Computed values

| Compound | Symmetry | Case | Theory | Remark | Result |
|---|---|---|---|---|---|
| bixbyite In$_{2}$O$_{3}$ | - | Al–N complex (Al$_\text{In}$–N$_\text{O}$), In site (6 × O, 2.13–2.23 Å), q = +1 | DFT-r2SCAN | such values missed their lab check | O 1s E$_{B}$(defective) − E$_{B}$(pristine) in the initial-state picture for an atom 1.5 Å from the defect centre 1.61 eV; O 1s E$_{B}$(defective) − E$_{B}$(pristine) in the initial-state picture for an atom 2.2 Å from the defect centre 0.50 eV; ΔE$_{B}$(O 1s) relative to the perfect crystal (initial state, mean of 2 atoms 2.4 Å from the defect centre) 0.15 eV; O 1s E$_{B}$(defective) − E$_{B}$(pristine) in the initial-state picture for an atom 2.8 Å from the defect centre 0.56 eV; O 1s E$_{B}$(defective) − E$_{B}$(pristine) in the initial-state picture for an atom 3.6 Å from the defect centre 0.52 eV; ΔE$_{B}$(O 1s) relative to the perfect crystal (initial state, mean of 2 atoms 3.8 Å from the defect centre) 0.21 eV |
| alpha-Al$_{2}$O$_{3}$ | R$\bar{3}$c, no. 167 | Cd substituting for Al, q = -1 | DFT-r2SCAN | such values missed their lab check | ΔE$_{B}$(O 1s) relative to the perfect crystal (initial state, mean of 3 atoms 2.1 Å from the defect centre) -0.78 eV; ΔE$_{B}$(O 1s) relative to the perfect crystal (initial state, mean of 3 atoms 2.3 Å from the defect centre) -0.96 eV; ΔE$_{B}$(O 1s) relative to the perfect crystal (initial state, mean of 2 atoms 3.2 Å from the defect centre) -0.23 eV; O 1s E$_{B}$(defective) − E$_{B}$(pristine) in the initial-state picture for an atom 4.2 Å from the defect centre -0.60 eV |
| monoclinic InGaZnO$_{4}$ | P2/m, no. 10 | Au substituting for Ga, net charge 0, row-wise ordering of Ga and Zn atoms | DFT-r2SCAN | such values missed their lab check | O 1s E$_{B}$(defective) − E$_{B}$(pristine) in the initial-state picture for an atom 4.3 Å from the defect centre -0.29 eV |
| monoclinic HfO$_{2}$ | - | C–H complex (C$_\text{O}$–H$_\text{i}$), O site (3 × Hf, 2.04–2.14 Å), q = +3 | DFT-r2SCAN | such values missed their lab check | initial-state O 1s BE shift vs. pristine bulk (one atom at 3.3 Å from the defect center, lower-valued of 2 distinct environments there) 0.54 eV; initial-state O 1s core-level binding energy shift relative to the pristine crystal for an atom 3.3 Å from the defect center (higher value of 2 inequivalent site types at that distance) 0.72 eV; O 1s E$_{B}$(defective) − E$_{B}$(pristine) in the initial-state picture for an atom 4.2 Å from the defect centre 0.87 eV; O 1s E$_{B}$(defective) − E$_{B}$(pristine) in the initial-state picture for an atom 4.4 Å from the defect centre 0.89 eV |
| monoclinic ZrO2 | P21/c | Zn on Zr's site, charge -2 | DFT-r2SCAN | such values missed their lab check | ΔE$_{B}$(O 1s) relative to the perfect crystal (initial state, mean of 2 atoms 2.0 Å from the defect centre) -0.65 eV; initial-state O 1s BE shift vs. pristine bulk (one atom at 2.2 Å from the defect center, lower-valued of 2 distinct environments there) -0.70 eV; initial-state O 1s core-level binding energy shift relative to the pristine crystal for an atom 2.2 Å from the defect center (higher value of 2 inequivalent site types at that distance) -0.61 eV; O 1s E$_{B}$(defective) − E$_{B}$(pristine) in the initial-state picture for an atom 2.3 Å from the defect centre -0.78 eV; O 1s E$_{B}$(defective) − E$_{B}$(pristine) in the initial-state picture for an atom 2.4 Å from the defect centre -0.58 eV; O 1s E$_{B}$(defective) − E$_{B}$(pristine) in the initial-state picture for an atom 2.6 Å from the defect centre -0.82 eV |
| α-quartz SiO2 | P3221 | As on Si's site, charge +1 | DFT-r2SCAN | such values missed their lab check | ΔE$_{B}$(O 1s) relative to the perfect crystal (initial state, mean of 4 atoms 1.7 Å from the defect centre) 2.54 eV; ΔE$_{B}$(O 1s) relative to the perfect crystal (initial state, mean of 4 atoms 3.5 Å from the defect centre) 1.01 eV; ΔE$_{B}$(O 1s) relative to the perfect crystal (initial state, mean of 2 atoms 3.6 Å from the defect centre) 0.74 eV; O 1s E$_{B}$(defective) − E$_{B}$(pristine) in the initial-state picture for an atom 3.9 Å from the defect centre 0.93 eV |
| HfZrO4 | Pc | Y on Zr's site next to interstitial H, polar orthorhombic phase, Hf and Zr in alternate (001) planes, charge 0 | DFT-r2SCAN | such values missed their lab check | O 1s E$_{B}$(defective) − E$_{B}$(pristine) in the initial-state picture for an atom 5.0 Å from the defect centre 0.20 eV |
| beta-Ga$_{2}$O$_{3}$ | - | Pb substituting for Ga, Ga site (6 × O, 1.94–2.07 Å), q = +1 | DFT-r2SCAN | such values missed their lab check | initial-state O 1s BE shift vs. pristine bulk (one atom at 2.1 Å from the defect center, lower-valued of 2 distinct environments there) 0.76 eV; initial-state ΔE$_{B}$(O 1s) w.r.t. perfect crystal (avg. of 2 atoms at r = 2.1 Å from defect center, higher-valued of 2 site types at this r) 0.92 eV; ΔE$_{B}$(O 1s) relative to the perfect crystal (initial state, mean of 3 atoms 2.2 Å from the defect centre) 0.74 eV; O 1s E$_{B}$(defective) − E$_{B}$(pristine) in the initial-state picture for an atom 3.3 Å from the defect centre 0.57 eV |